Computed values

- SiH3SiH2SiH2* dissociation to SiH2SiH2* and SiH3* on the mixed Ni/Si termination of NiSi(010) (b < a < c setting): harmonic transition-state theory on rev-vdW-DF2 (remark: this method missed its lab check on barriers; a pose with a barely broken bond is lower) log10 of the reverse rate coefficient in s⁻¹ per surface site at 300 °C, for unit coverages of the reacting species 5.2
- SiH4* → SiH3* + H* step on Si-terminated CoSi2(111) at a 1,4-diisopropyl-1,4-diazabutadiene (iPr-dad) precoverage of 0.7 nm⁻², 1.49 nm² cell, iPr-dad: 1,4-diisopropyl-1,4-diazabutadiene: harmonic transition-state theory on RPBE//rev-vdW-DF2 (remark: DFT didn't follow the whole path) log10 of the reverse rate coefficient in s⁻¹ per surface site at 300 °C, for unit coverages of the reacting species 2.6, log10(reaction probability per collision from the gas) at 300 °C, site blocking by the layer ignored -6.7